Calculated properties

According to r²SCAN, Ba2ZnMoO6 (Fm-3m) has a shear modulus of 63 GPa and a Young's modulus of 164 GPa.
At the r²SCAN level, Mg3CrSe4 (Pm-3m) shows a shear modulus of 47 GPa and a Young's modulus of 115 GPa.
At the r²SCAN level, CoNi2Ge2 (Pmma) shows a formation energy of -0.19 eV per atom.
At the r²SCAN level, Li2Mn2GaTe5(10-1) surface (C2) shows a surface energy of 0.30 J/m².
According to r²SCAN, Zr5GaBi (P-6) (non-spin-polarized) has a formation energy of -0.41 eV per atom.
At the r²SCAN level, Tc4Os3Al (P2/m) shows a formation energy of -0.17 eV per atom.
At the r2SCAN+U+rVV10 level, vanadium tetrafluoride (I4/mmm) shows a shear modulus of 48 GPa and a Young's modulus of 111 GPa.
According to r²SCAN, HB3O5 (P21) has a formation energy of -2.26 eV per atom.
According to r2SCAN+rVV10, CdGaBiSe (P63mc) has a formation energy of -0.34 eV per atom.
At the r²SCAN level, Ga2C (P-1) shows a formation energy of 0.13 eV per atom.
At the r²SCAN level, EuYBiAuO6 (P-1) (remark: the magnetic order is undecided) shows a largest atomic moment of 6.00 μB, a magnetisation of 0.49 T, a size of the spin polarisation at Fermi level of 90 % and a lead of parallel spins over the best other order of 0.0 meV per magnetic atom.
According to r2SCAN+rVV10, Mo2MnB2(301) surface (P4/mbm) has a surface energy of 3.60 J/m².
At the r²SCAN level, WSi3 (P42/mnm) shows a net magnetic moment of 0.00 μB per atom.
At the diffusion Monte Carlo on cohesion (with LDA's fixed nodes) level, MgTeO4 (P21/c) shows a cohesive energy by diffusion Monte Carlo of 4.10 eV per atom.
At the r2SCAN+rVV10 level, HgCd3Te4 (P-43m) shows a net magnetic moment of 0.00 μB per atom.
At the r²SCAN level, Mg2RhAs (P63/mmc) shows a net magnetic moment of 0.00 μB per atom.